Calculated properties

According to r²SCAN+D3(BJ)-ATM+SOC, a two-dimensional crystal of ordered WS<sub>1.5</sub>Te<sub>0.5</sub> (P2/m) (2L) has an E<sub>vac</sub> − E<sub>VBM</sub> of 5.77 eV.